First-principles data

Ba8HfTi7O24 (I4mm) was studied in r2SCANh, where its computed E_g (with SOC) equals 3.11 eV, its D_calc equals 6.35 g/cc and its energy above the lowest-energy combination of other phases equals 6 meV/atom. SrMg14ZnO16 (I4/mmm) was studied in HSE, where its computed E_g (with SOC) equals 5.33 eV, its D_calc equals 3.94 g/cc and its energy above the lowest-energy combination of other phases equals 84 meV/atom. Within HSE, K2MgZrMo4O16 (C2/m) is found to have a computed E_g (with SOC) of 4.62 eV. Within r2SCAN's bands with HSE06's correction to the gap (with spin-orbit coupling), ordered BeTe0.75Se0.25 (P-4m2) (temperature: 300, carriers: electrons, doping: 19) is found to have a computed E_g (with SOC) of 2.33 eV. Ga7BN8 (Cm) was studied in HSE, where its computed E_g (with SOC) equals 3.39 eV. Ga11O15N (P1) was studied in HSE, where its computed E_g (with SOC) equals 3.49 eV, its D_calc equals 6.07 g/cc and its energy above the lowest-energy combination of other phases equals 46 meV/atom. BaSe2S (P2_1) (temperature: 300, bands: hse06, carriers: holes, doping: 19) was studied in derived from HSE06 and from r2SCAN's bands fitted to HSE06's (with spin-orbit coupling), where its computed E_g (with SOC) equals 2.04 eV. Ba5Ce4ZrO15 (C2/m) was studied in derived from HSE06 and from r2SCAN's bands fitted to HSE06's (with spin-orbit coupling), where its computed E_g (with SOC) equals 4.12 eV. ZnAlSbTe (R3m) (gap: HSE06, wavelength: 589, thickness: 500) was studied in HSE06 (with r2SCAN's spin-orbit coupling added), where its computed E_g (with SOC) equals 1.83 eV and its computed difference between the minimum direct and fundamental band gaps including spin–orbit coupling equals 0.00 eV. SrLa2O4 (Fd-3m) (temperature: 900, carriers: electrons, doping: 19) was studied in r2SCAN's bands with HSE06's correction to the gap (with spin-orbit coupling), where its computed E_g (with SOC) equals 5.12 eV. Within HSE, BaSr3Zr4O12 (Pm) is found to have a computed E_g (with SOC) of 5.12 eV. Pb7TiO16 (Immm) was studied in HSE, where its computed E_g (with SOC) equals 1.03 eV, its D_calc equals 9.08 g/cc and its energy above the lowest-energy combination of other phases equals 34 meV/atom.